Simulation summary

At the B3LYP-D4/C-PCM with no outer waters level, [PdCl4]²⁻ dissolved in water (square planar, S = 0) shows a d(Pd–Cl) of 2.363 Å. At the B2GP-PLYP-D3(BJ)//ωB97X-D3(BJ) level, the gas-phase EI fragmentation WFCl4 + e⁻ → [WCl4]⁺ + F + 2e⁻ (remark: not checked against measurements) shows a thermochemical threshold at 0 K of 12.32 eV.